Calculated properties

a (001)-oriented monoclinic Zr5Te8 surface (space group No. 12) (Te termination above Te and 2 Zr) was studied in r2SCAN+rVV10, where its E_vac − EF equals 5.01 eV.

Within r2SCAN, a (110)-oriented tetragonal CrH2 surface (space group No. 139) (2 H termination above Cr) is found to have an E_vac − EF of 5.02 eV.